First-principles data

tetragonal NaCuIn₂S₄ (space group I4̄) by r2SCAN → theoretical density 3.88 g/cm³, ΔE vs. competing phases 52 meV atom⁻¹
VReSi4 (space group F222) by r2SCAN → theoretical density 7.67 g/cm³, ΔE vs. competing phases 85 meV atom⁻¹, cohesive energy (E_coh) 5.50 eV/atom, DOS(E_F) 0.11 per eV per atom
trigonal LaAlMoO₆ (space group P312) by r2SCAN → theoretical density 5.19 g/cm³, cohesive energy (E_coh) 6.30 eV/atom
trigonal LiCuAl (space group P3m1) by r2SCAN → theoretical density 4.09 g/cm³, ΔE vs. competing phases 18 meV atom⁻¹, cohesive energy (E_coh) 3.24 eV/atom, DOS(E_F) 0.26 per eV per atom
rhombohedral Pr₂Rh₃Ge (space group R3̄m) by r2SCAN+rVV10 → theoretical density 9.90 g/cm³, ΔE vs. competing phases -1 meV atom⁻¹, DOS(E_F) 0.52 per eV per atom
CaCN2 (space group R-3m) by PBEsol → theoretical density 2.33 g/cm³; vs measured: density 2.29 g/cm³ (hexagonal, 298 K)
hexagonal LaNiSb (space group P6₃/mmc) by r2SCAN → theoretical density 7.42 g/cm³, ΔE vs. competing phases 55 meV atom⁻¹, cohesive energy (E_coh) 4.68 eV/atom, DOS(E_F) 0.34 per eV per atom
monoclinic ThTe₂I₂ (space group C2/m) by r2SCAN+D4 → theoretical density 6.00 g/cm³, ΔE vs. competing phases -14 meV atom⁻¹
rhombohedral K₂MoS₂ (space group R3̄) by PBEsol → theoretical density 3.27 g/cm³
Cu7Sb (space group I4/mmm) by r2SCAN → theoretical density 9.13 g/cm³, ΔE vs. competing phases 69 meV atom⁻¹, cohesive energy (E_coh) 3.66 eV/atom, DOS(E_F) 0.29 per eV per atom
trigonal Na₂Al₂O(BO₃)₂ (space group P3̄1c) by r2SCAN+rVV10 → theoretical density 2.56 g/cm³, ΔE vs. competing phases 23 meV atom⁻¹, cohesive energy (E_coh) 6.05 eV/atom; vs measured: density 2.532 g/cm³ (trigonal, powder, calculated from X-ray cell, X-ray Rietveld refinement)
orthorhombic GaAlP₂S₈ (space group P222) by r2SCAN+D4 → theoretical density 2.25 g/cm³, ΔE vs. competing phases 35 meV atom⁻¹